{"compound": "double perovskite La2NiTiO6 (010) surface", "system": "8.3 Å film", "method": "HSE06", "surface energy [J/m²]": 1.14}
{"compound": "LiBa2Sr2B3N6", "space_group": "Fmmm, No. 69", "method": "r2SCAN", "formation energy [eV per atom]": -1.27}
{"compound": "Ti-Ta-Nb-Ru compound TiTa2Nb3Ru6", "space_group": "I4mm, No. 107", "system": "neutral Vac_{Ta} defect (next to 1 Nb, 8 Ru, 4 Ta and 1 Ti), 24-atom cell, from the pure elements", "method": "MS0", "remark": "doubtful: it includes the strain energy of another functional's geometry", "formation energy [eV]": 2.39}
{"compound": "Pt-Pd-Au compound PtPd2Au", "space_group": "C2/m, No. 12", "system": "(11-20) facet, 8.3 Å film", "method": "PET-OMat-S (machine-learned potential)", "surface energy [J/m²]": 1.50}
{"compound": "zirconium titanium selenide (ZrTi4Se10)", "space_group": "P-3m1, No. 164", "system": "neutral Vac_{Se} defect (site 2 of 5), 45-atom cell, from the pure elements", "method": "r2SCAN", "remark": "doubtful: it includes the strain energy of another functional's geometry", "formation energy [eV]": 2.15}
{"compound": "zirconium molybdenum germanide (Zr2MoGe6)", "space_group": "C222, No. 21", "system": "(001) facet, 6.9 Å film", "method": "r2SCAN", "work function [eV]": 3.63}
{"compound": "uranous-uranic oxide (100) surface", "space_group": "Cmmm, No. 65", "system": "10.4 Å film", "method": "PBEsol", "remark": "doubtful", "density of states within about 0.2 eV of the Fermi level [states/eV per atom]": 1.084, "spin polarisation near the Fermi level [%]": 97.96}
{"compound": "Cu-Pd-Ag compound CuPd7Ag10", "space_group": "P1, No. 1", "system": "far pair", "method": "PBEsol", "density of states within about 0.4 eV of the Fermi level [states/eV per atom]": 0.412}
{"compound": "Y-Ga compound YGa6", "space_group": "P4/nbm, No. 125", "system": "neutral Y_{Ga} defect (5-fold site), 28-atom cell, Ga-rich", "method": "r2SCAN", "remark": "doubtful", "formation energy [eV]": 3.53}
{"compound": "MoN", "space_group": "P63/mmc", "system": "Ga substituting for Mo (site 1 of 2), 1 in 16", "method": "vdW-DF3-opt1", "density of states within about 0.4 eV of the Fermi level [states/eV per atom]": 0.401}
{"compound": "InGaBP3 (010) surface", "space_group": "Cm, No. 8", "system": "7.3 Å film", "method": "LDA", "remark": "doubtful: it includes the strain energy of another functional's geometry", "surface energy [J/m²]": 0.81}
{"compound": "Cu4C4N4Se3S", "space_group": "Cm, No. 8", "method": "HSE06", "volume [Å³ per atom]": 19.8}
{"compound": "La-Au-Ag compound La4Au3Ag", "space_group": "Pm, No. 6", "system": "Hf_{La} defect (site 4 of 4), 1 in 16", "method": "r2SCAN", "lattice constant a [Å]": 5.905, "lattice constant b [Å]": 4.875, "lattice constant c [Å]": 7.586, "mean distance from the doped site to its 7 nearest neighbours [Å]": 2.967, "change in volume per atom [%]": -2.052}
{"compound": "Rh-Pt compound RhPt3", "space_group": "Pm-3m, No. 221", "system": "(111) facet, 4.5 Å film", "method": "PBEsol+DMFT", "largest lasting moment of a d shell in the paramagnet [μB]": 0.349, "largest instantaneous moment of a d shell [μB]": 1.351, "mass enhancement of the quasiparticles": 1.146}
{"compound": "lanthanum cobalt rhodium oxide (La2CoRhO6)", "space_group": "R-3, No. 148", "system": "(11-20) facet, 11.2 Å film", "method": "HISS", "remark": "doubtful: this k-mesh is coarse for a metal", "electron affinity [eV]": 4.11}
{"compound": "Ta-Pd compound Ta3Pd", "space_group": "Cmmm, No. 65", "system": "(100) facet, 6.9 Å film", "method": "r2SCAN", "work function [eV]": 4.09}
{"compound": "Yb-Cu-Bi compound YbCuBi", "space_group": "P63mc, No. 186", "system": "(10-10) facet, 11.9 Å film", "method": "HSE06", "remark": "doubtful: it includes the strain energy of another functional's geometry", "surface energy [J/m²]": 0.94}
{"compound": "Lu2Sc2Cu4O4Se3S", "space_group": "I4mm, No. 107", "method": "PBEsol", "remark": "doubtful: the cell and its end members may not have kept one structure", "energy of mixing from LuScCu2O2Se2 and LuScCu2O2S2 in the P4mm structure [meV/atom]": 3.998}
{"compound": "Hf-Cu-Ga compound Hf3CuGa3", "space_group": "C2/m, No. 12", "method": "PBEsol", "density of states within about 0.4 eV of the Fermi level [states/eV per atom]": 0.567}
{"compound": "MgLa2Zn", "space_group": "Fm-3m", "system": "neutral Mg vacancy, 32-atom cell", "method": "r2SCAN", "mean outward shift of the defect site's first shell of neighbours [Å]": -0.150, "largest shift of a host atom [Å]": 0.150}
{"compound": "Ta2MoWSe8", "space_group": "Pm", "method": "rev-vdW-DF2", "volume [Å³ per atom]": 21.2}
{"compound": "Mn-Co-Ga compound Mn4Co5Ga", "space_group": "P4/mmm, No. 123", "system": "Fe_{Co} defect (next to 6 Co and 8 Mn), 1 in 20", "method": "PBEsol", "density of states within about 0.4 eV of the Fermi level [states/eV per atom]": 0.825, "spin polarisation near the Fermi level [%]": 70.58, "net spin moment of the cell [μB]": 63.84, "largest spin moment on one atom [μB]": 2.725}
{"compound": "In2TeSe", "system": "two-dimensional crystal", "method": "PBEsol", "remark": "doubtful", "ionization energy [eV]": 5.61}
{"compound": "strontium indium nitride (Sr4In2N)", "space_group": "I41/amd, No. 141", "system": "P_{N} defect, 1 in 4", "method": "r2SCAN", "substitution energy [eV]": 0.19}
{"compound": "Ti8In19Hg", "space_group": "Cmmm", "method": "optPBE-vdW", "remark": "doubtful: the average over energy may be far from the value at the Fermi level itself, and can even change the other way", "density of states within about 0.4 eV of the Fermi level [states/eV per atom]": 0.721}
{"compound": "Ti-Nb-Pd compound Ti2NbPd9", "space_group": "P4/mmm, No. 123", "system": "neutral Vac_{Pd} defect (site 4 of 4), 48-atom cell", "method": "r2SCAN+SOC", "density of states within about 0.4 eV of the Fermi level [states/eV per atom]": 1.000}
{"compound": "Ru-Rh-Pt compound Ru2RhPt", "space_group": "P4mm, No. 99", "method": "r2SCAN", "density of states within about 0.2 eV of the Fermi level [states/eV per atom]": 1.067, "mean Fermi velocity [10⁵ m/s]": 4.986}
{"compound": "Nb-Ru compound Nb7Ru", "space_group": "I4/mmm, No. 139", "system": "(100) facet, 9.1 Å film", "method": "PBEsol", "work function [eV]": 4.48}
{"compound": "pyrite-type SiN2 (110) surface", "system": "6.3 Å film", "method": "PET-OMat-S (machine-learned potential)", "surface energy [J/m²]": 4.04}
{"compound": "Ge2SeTe", "space_group": "Cm", "system": "(010) surface, 8.1 Å film", "method": "PBEsol", "calculated band gap [eV]": 0.59}
{"compound": "MgZrSb2", "space_group": "P-3m1", "system": "(10-10) surface, 14.1 Å film", "method": "LDA", "work function [eV]": 4.79}
{"compound": "Ru-Co-Pt-Al compound RuCo2PtAl4", "space_group": "C2/m, No. 12", "method": "HSE06", "density of states within about 0.4 eV of the Fermi level [states/eV per atom]": 0.222}